Computed values

the gas-phase protolysis Al(C2H5)2(OH) + H2O → Al(C2H5)(OH)2 + C2H6 by ωB97X-D3(BJ) → entropy change from separated reactants to the transition state on the singlet potential energy surface at 298 K and 1 bar -155.2 J/(mol K), vibrational zero-point component of Δ‡H on the singlet PES referenced to the separated reactants 0.4 kJ/mol
metathesis reaction SiBr(CH<sub>3</sub>)<sub>3</sub> + Al(CH<sub>3</sub>)<sub>3</sub> → Si(CH<sub>3</sub>)<sub>4</sub> + Al(CH<sub>3</sub>)<sub>2</sub>Br in the gas phase by ωB97X-D3(BJ) → entropy change from separated reactants to the transition state on the singlet potential energy surface at 298 K and 1 bar -187.9 J/(mol K), vibrational zero-point component of Δ‡H on the singlet PES referenced to the separated reactants 9.3 kJ/mol
metathesis reaction SiBr<sub>4</sub> + Al(C<sub>2</sub>H<sub>5</sub>)<sub>3</sub> → SiBr<sub>3</sub>CH<sub>2</sub>CH<sub>3</sub> + Al(C<sub>2</sub>H<sub>5</sub>)<sub>2</sub>Br in the gas phase by ωB97X-D3(BJ) → entropy change from separated reactants to the transition state on the singlet potential energy surface at 298 K and 1 bar -200.3 J/(mol K), vibrational zero-point component of Δ‡H on the singlet PES referenced to the separated reactants 8.0 kJ/mol
the gas-phase protolysis Nb((CH3)3CN)(N(CH3)2)3 + N2H4 → Nb((CH3)3CN)(N(CH3)2)2(NH2NH) + HN(CH3)2 by ωB97X-D3(BJ) → entropy change from separated reactants to the transition state on the singlet potential energy surface at 298 K and 1 bar -189.1 J/(mol K), vibrational zero-point component of Δ‡H on the singlet PES referenced to the separated reactants -2.8 kJ/mol
gas-phase formation of WO<sub>2</sub>(PH<sub>2</sub>)Cl and HCl from WO<sub>2</sub>Cl<sub>2</sub> and PH<sub>3</sub> by protonolysis by ωB97X-D3(BJ) → entropy change from separated reactants to the transition state on the singlet potential energy surface at 298 K and 1 bar -142.8 J/(mol K), vibrational zero-point component of Δ‡H on the singlet PES referenced to the separated reactants -2.2 kJ/mol
gas-phase reaction La(OMe)3 → LaH(OMe)2 + HCHO by PBE0-D3(BJ) (remark: not checked against measurements; the saddle lies below the separated products; a lower saddle may have been missed) → single-step entropy of activation, ΔS‡, at 298 K and 1 bar 9 J/(mol K)
gas-phase oxidative addition Ir(acac)(cod) + CH4 → IrH(acac)(CH3)(cod), acac: acetylacetonate, cod: 1,5-cyclooctadiene by ωB97X-D3(BJ) → entropy change from separated reactants to the transition state on the singlet potential energy surface at 298 K and 1 bar -136.3 J/(mol K), vibrational zero-point component of Δ‡H on the singlet PES referenced to the separated reactants -1.0 kJ/mol